Computed values

Within r2SCAN on r2SCAN+rVV10 geometries, the reaction Si-O + HCl → Si-Cl + H-O of one molecule with one Si-O bond in organosilicate glass (SiCOH) with CH3/Si = 1/3 (Si₃₀C₁₀O₅₅H₃₀ model) (mean over 3 typical bonds) (remark: barely checked against measurements; the glass is a bond-switching model; probably about 0.2 eV too low, to judge by coupled cluster on molecules; at some sites a higher saddle may lie on the way) is found to have a transition-state energy relative to the gas-phase molecule and pristine glass of 1.71 eV and a barrier height from the molecule's lowest-energy configuration adjacent to the bond of 1.57 eV.